formula & space group & theory & remark & energy of formation [eV/atom] & expt. \\
\hline
tetragonal Zn$_{5}$MgP & P4/mmm & PBE & doubtful: it includes the strain energy of another functional's geometry & 0.05 & - \\
tetragonal Cr$_{2}$Ba$_{3}$O$_{6}$ & I4/mmm & PBE+U & - & -2.69 & - \\
hexagonal AgZr$_{2}$C & P6$_{3}$/mmc & r2SCAN & - & -0.54 & - \\
hexagonal gallium nitride & P6$_{3}$/mmc & PW91 & doubtful: it includes the strain energy of another functional's geometry & 0.05 & GaN (P63mc): formation enthalpy = -37.7 kcal/mol (standard heat of formation extracted from N2 equilibrium pressure curve, equilibrium N2 pressure) \\
orthorhombic SnTaS$_{4}$ & Cmmm & PBE & doubtful: it includes the strain energy of another functional's geometry & -0.55 & - \\
rhombohedral ordered In$_{0.5}$Ga$_{0.5}$Se & R3m & r2SCAN+D3(BJ) & doubtful: it includes the strain energy of another functional's geometry & -0.65 & - \\
In2NP & R3m & PET-OMat-S (machine-learned potential) & - & 0.07 & - \\
WTaS4 & P-3m1 & r2SCAN & doubtful: it includes the strain energy of another functional's geometry & -1.02 & - \\